When K$_3$Ce$_2$PaSe$_6$ in C2/m is calculated with r²SCAN+rVV10, the NN Pa–Se separation is 2.93 Å, the NN Ce–Se separation is 3.01 Å and the NN K–Se separation is 3.27 Å.